orthorhombic ordered In$_{0.6}$Al$_{0.4}$P$_{0.8}$Sb$_{0.2}$ in Imm2 by PBEsol (remark: without LO-TO splitting) => highest zone-center phonon 402 cm⁻¹
HfPtRhIn in F-43m by SevenNet-0 (machine-learned potential) (remark: without LO-TO splitting) => highest zone-center phonon 139 cm⁻¹
Bi2OS2 in P4/nmm, +3% biaxial strain in the (001) plane, other dimensions held by rVV10 (remark: without LO-TO splitting) => highest zone-center phonon 419 cm⁻¹
TaVIr6Al4 in I4/mmm by PBEsol (remark: without LO-TO splitting) => highest zone-center phonon 400 cm⁻¹
monoclinic SnTeS$_{4}$ in P2/m by r²SCAN+rVV10 (remark: without LO-TO splitting) => highest zone-center phonon 329 cm⁻¹
alpha-elemental boron in R$\bar{3}$m by PBEsol (remark: without LO-TO splitting) => highest zone-center phonon 1180 cm⁻¹
tetragonal Mg-In compound MgIn in P4/mmm by MACE-MPA-0 (machine-learned potential) (remark: without LO-TO splitting) => highest zone-center phonon 178 cm⁻¹
rhombohedral lithium tantalum oxide (Li$_{7}$TaO$_{6}$) in R3, (0001) in-plane biaxial strain of -1.2% by r2SCAN (remark: without LO-TO splitting) => highest zone-center phonon 768 cm⁻¹